RhPt2Zn [I4/mmm], (100) surface, 3.8 Å film by PET-OMat-S (machine-learned potential) => surface energy per unit area 1.76 J/m²
Ni5AsTe2 [Fmmm] by rev-vdW-DF2 => electronic density of states near the Fermi level (within about 0.4 eV) 0.768 states/eV per atom
LaScNi4 [F-43m], neutral Ni vacancy, 24-atom cell, from the pure elements by DFT (PBEsol) => ΔEf 1.78 eV
Ba2AgCu [R3m] by r²SCAN+SOC (remark: doubtful: it includes the strain energy of another functional's geometry) => formation energy per atom -0.13 eV/atom
Sc2RuIr [Fm-3m], (110) surface, 4.5 Å film by TM => electronic density of states near the Fermi level (within about 0.2 eV) 1.090 states/eV per atom
Sb2SeTe2 [C2/m], two-dimensional crystal, 2 layers by r²SCAN+D3(BJ) => IP 4.95 eV
PtPd2Ge4 [R-3m], (11-20) surface, 7.9 Å film by DFT (r2SCAN) => WF 4.71 eV
MnGa12 [Im-3], (001) surface, 11.2 Å film by hybrid DFT (HSE06) (remark: doubtful) => WF 4.12 eV
W8Cr [I4/mmm] by DFT (PBEsol) => single-crystal elastic constant C33 532.3 GPa, single-crystal elastic constant C44 141.0 GPa, Poisson's ratio (Voigt–Reuss–Hill average) 0.294, longitudinal acoustic velocity (polycrystalline average) 5.295 km/s, polycrystalline transverse sound velocity 2.857 km/s, Debye characteristic temperature from elastic data 382.9 K
In4AlGa7P6As6 [P1] by PBE0 (remark: doubtful: it includes the strain energy of another functional's geometry) => ΔH_mix relative to In2Ga4P3As3 (P1) and In2Al4P3As3 (P1) 1.903 meV atom⁻¹
K2LiBP2 [C2/m] by DFT (LDA) => formation energy per atom -0.46 eV/atom
CuAl7 [P4/mmm] by DFT (r2SCAN) => unit-cell edge length a 3.945 Å, lattice constant c 7.857 Å
MgYCo3Cu [R3m] by SevenNet-l3i5 (machine-learned potential) => formation energy per atom -0.17 eV/atom
Ag3In [Pmmn] by DFT (r2SCAN) => electronic density of states near the Fermi level (within about 0.4 eV) 0.284 states/eV per atom
Ti3Ni4Ge2Si2 [C2/m], substitutional Pd impurity at the Ni site, 1 in 12 by hybrid DFT (HSE06) => calculated highest occupied to lowest unoccupied eigenvalue gap 0.000 eV
SrPb4Se5 [Immm], (010) surface, 12.2 Å film by DFT (PBEsol) => calculated smallest direct gap 1.021 eV